At the HSE level, Pt3Si4 in C2/m shows a density of states N(E) averaged over approximately E_F ± 0.2 eV of 0.256 states/eV per atom.

According to LAK, Hf3IrAu2Al3 in P-62m (at 12 GPa) has a density of states N(E) averaged over approximately E_F ± 0.2 eV of 0.390 states/eV per atom.

According to SG4, BaCa2Zn2MgCd in R3m has a density of states N(E) averaged over approximately E_F ± 0.2 eV of 0.870 states/eV per atom.

According to DFT-LDA, Ti2InN MAX phase (-1.5% biaxial strain in the (0001) plane) has a density of states N(E) averaged over approximately E_F ± 0.2 eV of 0.472 states/eV per atom.

According to DFT-LDA, NbVRh6 in P-6m2 (on the lattice of NbVNi6) has a density of states N(E) averaged over approximately E_F ± 0.2 eV of 0.479 states/eV per atom.

According to HSE12, ZrNi2Si2 in I4/mmm (-1% biaxial strain in the (100) plane) has a density of states N(E) averaged over approximately E_F ± 0.2 eV of 0.310 states/eV per atom, an energy relative to the unstrained structure of 2.770 meV atom⁻¹ and a half-trace of the in-plane stress tensor (compression negative) of -3.368 GPa.

At the r²SCAN level, HfMo8 in I4/mmm shows a density of states N(E) averaged over approximately E_F ± 0.2 eV of 0.478 states/eV per atom, a shear modulus (VRH average) of 114.3 GPa, a Hill-averaged Young's modulus of 296.8 GPa, a second-order elastic constant C11 of 433.3 GPa, a second-order elastic constant C12 of 152.6 GPa and a second-order elastic constant C13 of 144.1 GPa.

At the rVV10 level, RuI3 in C2/m shows a density of states N(E) averaged over approximately E_F ± 0.2 eV of 1.149 states/eV per atom, a near-E_F spin polarization of -42.78 %, a shear modulus (VRH average) of 10.73 GPa, a Hill-averaged Young's modulus of 27.53 GPa, a maximum local spin moment of 0.599 Bohr magnetons and a ν_H of 0.283.

At the WC level, Rh2Co3 in Fmmm shows a density of states N(E) averaged over approximately E_F ± 0.2 eV of 1.564 states/eV per atom, a near-E_F spin polarization of -49.98 % and a maximum local spin moment of 1.905 Bohr magnetons.

At the DFT-LDA level, Ti2Co2In in P4/mbm shows a density of states N(E) averaged over approximately E_F ± 0.2 eV of 0.830 states/eV per atom.

At the optPBE-vdW level, Fe4Co2SiGe in P-4m2 (+2.25% shear strain between [001] and [100]) shows a density of states N(E) averaged over approximately E_F ± 0.2 eV of 0.423 states/eV per atom, a near-E_F spin polarization of 43.48 % and a maximum local spin moment of 2.648 Bohr magnetons.

According to r²SCAN, Fe3Ir in P4/mmm has a density of states N(E) averaged over approximately E_F ± 0.2 eV of 0.364 states/eV per atom, a Fermi-surface average of v_F of 4.690 10⁵ m/s, a near-E_F spin polarization of -19.37 %, a shear modulus (VRH average) of 103.8 GPa, a Hill-averaged Young's modulus of 268.7 GPa and a second-order elastic constant C11 of 369.2 GPa.

According to r²SCAN, LaAgSbF in P4/nmm (on the lattice of LaAgAsF) has a density of states N(E) averaged over approximately E_F ± 0.2 eV of 0.028 states/eV per atom.

According to PBEsol+SOC, L21 MnCo2Al (-0.75% biaxial strain in the (001) plane) has a density of states N(E) averaged over approximately E_F ± 0.2 eV of 0.522 states/eV per atom, a maximum local spin moment of 2.593 Bohr magnetons and a maximum on-site orbital magnetic moment (absolute value) of 0.015 Bohr magnetons.

At the GGA-PBEsol level, Ti2GeAs3 in P-4m2 shows a density of states N(E) averaged over approximately E_F ± 0.2 eV of 0.346 states/eV per atom.

At the DFT-LDA level, Zr2FeSi2 in C2/m (-1% uniaxial strain along [001]) shows a density of states N(E) averaged over approximately E_F ± 0.2 eV of 0.553 states/eV per atom.

According to r²SCAN, AuNiO2 in C2/c (on the lattice of AgNiO2) has a density of states N(E) averaged over approximately E_F ± 0.2 eV of 0.405 states/eV per atom, a near-E_F spin polarization of 74.26 % and a maximum local spin moment of 1.164 Bohr magnetons.

According to WC, BaScGeF in P4/nmm (on the lattice of BaAlGeF) has a density of states N(E) averaged over approximately E_F ± 0.2 eV of 0.489 states/eV per atom.

At the WC level, a nanosheet of InC12 shows a density of states N(E) averaged over approximately E_F ± 0.2 eV of 0.141 states/eV per atom.

At the LDA (VWN) level, SrGa4Ge3 in P4/mmm shows a density of states N(E) averaged over approximately E_F ± 0.2 eV of 0.468 states/eV per atom.

At the GGA-PBEsol level, LuB2C2 in P4/mbm (+4.5% shear strain between [110] and [001]) shows a density of states N(E) averaged over approximately E_F ± 0.2 eV of 0.150 states/eV per atom, an energy relative to the unstrained structure of 5.067 meV atom⁻¹ and a τ_shear of 3.966 GPa.

At the TM level, PtNb2S6 in C2/m (at 3 GPa) shows a density of states N(E) averaged over approximately E_F ± 0.2 eV of 0.149 states/eV per atom.

At the HSE03 level, Ti2VRuN4 in P-6m2 (on the lattice of Ti2ZrRuN4) shows a density of states N(E) averaged over approximately E_F ± 0.2 eV of 0.480 states/eV per atom.

According to TASK, L10 VRh (+2% uniaxial strain along [100]) has a density of states N(E) averaged over approximately E_F ± 0.2 eV of 1.034 states/eV per atom and a Fermi-surface average of v_F of 4.535 10⁵ m/s.